Computed values

DFT-r2SCAN predicts that La2Pd3PtSn2 intermetallic [P3m1] has an electric field gradient V_zz at Pt of 18.0 ×10²¹ V/m² and a Pt-site field-gradient asymmetry parameter of 0.00.
HSE06+SOC predicts that holes in CsH5P2O6 [C2/c] (remark: The holes are so heavy that they may hop rather than move in bands, which the calculation assumes) has a thermoelectric power at 900 K and a carrier density of 1e+18 cm⁻³ of 837 uV/K, a thermoelectric power at 900 K and a carrier density of 1e+19 cm⁻³ of 638 uV/K, a thermoelectric power at 900 K and a carrier density of 1e+20 cm⁻³ of 440 uV/K and a thermoelectric power at 900 K and a carrier density of 1e+21 cm⁻³ of 240 uV/K.
r2SCAN+rVV10 gives P-43m Cu3TaSe4(110) on I-42d ZnGeAs2(110) an ideal work of separation (W_sep) of 0.63 J m⁻² and an interface dipole Δ of 1.60 eV.
DFT-r2SCAN gives Mg3Rh2Au intermetallic [Cmmm] an electric field gradient V_zz at Au of 28.0 ×10²¹ V/m², an Au-site field-gradient asymmetry parameter of 0.10, a magnitude of the Au quadrupole coupling constant of 370 MHz and a highest pure quadrupole resonance frequency of gold of 185 MHz.
r2SCAN+rVV10 gives CaHgBr2 (calcium mercury bromide) [R-3m] an electric field gradient V_zz at Hg of 0.40 ×10²¹ V/m² and a Hg-site field-gradient asymmetry parameter of 0.00.
HSE06+SOC predicts that grumiplucite (Bi2HgS4) [C2/m] has an intrinsic electrical conductivity divided by the relaxation time at 600 K of 7.7e-06 ×10¹⁸ per Ω m s.
r2SCAN with HSE06 band edges gives the point defect O_N in ordered Sc0.25Ga0.75N [Cm] (Wyckoff position 2a at (0.56, 0, 0.24), chemical potentials most favourable to the defect) (remark: further charges may be stable) a formation energy with the Fermi level at midgap of -0.34 eV.
r2SCAN+rVV10 gives Pm-3m YPd3(111) on Fm-3m ZrB12(111) (remark: the work of separation and contact potential missed their lab checks) a contact potential difference Φ(YPd3) − Φ(ZrB12) of -1.34 eV.
DFT-r2SCAN gives TaCrGaC [P-3m1] a Weiss temperature θ_W of 64 K and a maximum magnon velocity of 45 km/s.
r2SCAN+rVV10 with HSE06 band edges predicts that a vertical BiTeBr/WSeS heterostructure of monolayers has a conduction band offset ΔE_c (positive if lower in WSeS) of -1.653 eV.
r2SCAN+SOC predicts that RaCrF4 (radium chromium fluoride) [I4/mcm] has a local orbital moment on Cr for spin quantisation along the c axis of -0.010 μ_B.
r2SCAN+rVV10 gives the As(0001) [R-3m]/SiO2(101) [I-42d] interface a minimum atom–atom distance between film and substrate of 3.03 angstrom and an interface dipole Δ of 0.10 eV.
r2SCAN+rVV10 predicts that Ba2InAlTe5 (barium indium aluminum telluride) [Cmc21] has an rms displacement of Ba along the a axis at 298 K of 0.104 angstrom, a u_rms(Ba) along b at 298 K of 0.131 angstrom, a Ba c-axis RMS displacement at 298 K of 0.129 angstrom, an rms displacement of In along the a axis at 298 K of 0.116 angstrom, a u_rms(In) along b at 298 K of 0.137 angstrom and an In c-axis RMS displacement at 298 K of 0.140 angstrom.
r2SCAN with HSE06 band edges gives the point defect N_O in YSc3O6 (yttrium scandium oxide) [Ia-3] (remark: further charges may be stable) a (+3/+2) defect level above the top of the valence band of 0.50 eV.
DFT-HSE06 gives the (100) facet of Y5Ir2O12 (yttrium iridium oxide) [C2/m] (top layer 2 Y, then 2 O, from the bulk band edges) an E_vac − E_VBM of 3.4 eV.
r2SCAN+SOC predicts that InCrTe2 (indium chromium telluride) [P-3m1] has a magnetocrystalline anisotropy constant of 0.94 MJ/m³ and a magnetic anisotropy ΔE of 0.64 meV per magnetic atom.
DFT-r2SCAN predicts that the 193Ir Mössbauer spectrum of Mo4Rh3Ir2 [C2/m] has an Ir quadrupole splitting of 0.45 mm/s, an electric field gradient V_zz at Ir of 2.72 ×10²¹ V/m² and an Ir-site field-gradient asymmetry parameter of 0.71.
r2SCAN+SOC gives MnFe2Zn [P4/mmm] a magnetocrystalline anisotropy constant of -0.82 MJ/m³ and a magnetic anisotropy ΔE of -0.088 meV per magnetic atom.
DFT-r2SCAN predicts that the 197Au Mössbauer parameters of Sc4Cu3Au intermetallic [Pmmm] has an Au quadrupole splitting of 0.96 mm/s, an electric field gradient V_zz at Au of 9.00 ×10²¹ V/m² and an Au-site field-gradient asymmetry parameter of 0.17.
r2SCAN with HSE06 band edges gives the point defect S_N in Sr5Ti2N6 (strontium titanium nitride) [C2/c] (8f site at (0.21, 0.1, 0.43), most favorable growth conditions for the defect) (remark: further charges may be stable) a formation energy E_f of the defect with charge +1 for a Fermi level at the top of the valence band of 0.07 eV.
DFT-r2SCAN predicts that the 193Ir Mössbauer parameters of IrPtSi2 (iridium platinum silicide) [Pmc21] has an Ir quadrupole splitting of 2.32 mm/s, an electric field gradient V_zz at Ir of 14.9 ×10²¹ V/m² and an Ir-site field-gradient asymmetry parameter of 0.27.
r2SCAN+SOC predicts that MgMnWO6 (magnesium manganese tungsten oxide) [P42nm] has a local orbital moment on Mn for spin quantisation along the c axis of -0.017 μ_B.
r2SCAN+U predicts that Cu2FeAsO6 [P1] has an rms displacement of As along the a axis at 298 K of 0.056 angstrom, a u_rms(As) along b at 298 K of 0.057 angstrom, an As c-axis RMS displacement at 298 K of 0.056 angstrom, an rms displacement of O along the a axis at 298 K of 0.071 angstrom, a u_rms(O) along b at 298 K of 0.074 angstrom and an O c-axis RMS displacement at 298 K of 0.074 angstrom.
r2SCAN+rVV10 predicts that a vertical SiH/antimonene heterostructure of monolayers has an interface dipole Δ of -0.074 eV.
r2SCAN shifted to the HSE06 gap gives Cs2PtC2 (cesium platinum carbide) [P-3m1] a 589 nm absorption coefficient due to k-conserving transitions of 18 per μm.
DFT-r2SCAN gives amorphous Co81P19 (at.%) (remark: a learned potential made the glass) a Young modulus of 144.012 GPa.
r2SCAN+rVV10 predicts that a vertical HfSe2/BiTeI heterostructure of monolayers has an interface dipole Δ of 0.047 eV.
DFT-r2SCAN predicts that BaLa2CoS5 (barium lanthanum cobalt sulfide) [I4/mcm] has an energy separation to the next valence band of the same spin of 0.08 eV.
DFT-r2SCAN gives AgBi2RhO6 (silver bismuth rhodium oxide) [R3] a root-mean-square displacement of Ag along one axis at 298 K of 0.132 angstrom, a root-mean-square displacement of Bi along one axis at 298 K of 0.081 angstrom, a root-mean-square displacement of Rh along one axis at 298 K of 0.073 angstrom and a root-mean-square displacement of O along one axis at 298 K of 0.104 angstrom.
r2SCAN+rVV10 gives the 197Au Mössbauer spectrum of AuInTe [P3m1] an Au quadrupole splitting of -0.07 mm/s.
DFT-r2SCAN predicts that Ba2IrO5 [Pnma] has an electric field gradient V_zz at Ir of -21.3 ×10²¹ V/m², an Ir-site field-gradient asymmetry parameter of 0.02, a magnitude of the Ir quadrupole coupling constant of 420 MHz and a highest pure quadrupole resonance frequency of iridium of 210 MHz.
DD-RSH-CAM predicts that the point defect Ti_Sr in SrTiN2 (strontium titanium nitride) [P4/nmm] (remark: further charges may be stable) has a (+2/+1) defect level above the top of the valence band of 1.30 eV and a (+2/+1) defect level below the bottom of the conduction band of 1.03 eV.